First-principles data

r2SCAN predicts that one impact of a neutral 25 eV Xe atom on initially clean Si(100)-p(2×2) buckled-dimer surface with F at a coverage of 13.5 × 10¹⁴ cm⁻² (normal incidence, impact parameter 0.72 Å to F (1.0 Å above the top) and 1.81 Å to Si (0.2 Å below the top), slab at 0 K) (remark: not checked against measurements; a longer run might end differently; one trajectory, not a mean) has an energy of the relaxed post-impact slab and all outgoing species at rest, relative to the initial slab plus the isolated projectile of 4.13 eV.